DFT results

| Crystal | Space group | System | Theory | Remark | Result |
|---|---|---|---|---|---|
| hexagonal PdScP | P-62m | - | PBEsol | without LO-TO splitting | highest zone-center phonon frequency 340 cm⁻¹ |
| AuCu4Sn | F-43m | neutral Au-on-Sn antisite, 24-atom cell, from the pure elements | r²SCAN | doubtful | formation energy 0.0 eV |
| Ca2Cu3AlGe4 | P-4m2 | Ga substituting for Ge (site 2 of 3), 25% Ga | PBEsol+D3(BJ) | - | density of states within about 0.4 eV of the Fermi level 0.277 states/eV per atom |
| monoclinic ZrCu2TeS2 | C2/m | - | PET-OMAD-S (machine-learned potential) | - | transverse speed of sound in a polycrystal 1.957 km/s; elastic Debye temperature 241.4 K |